Simulation summary

Compound  Space group  Method  Magnetization M [Bohr magnetons per atom]
GeNi$_{2}$Sc$_{2}$Te  P$\bar{4}$m2, #115  r2SCAN  0.0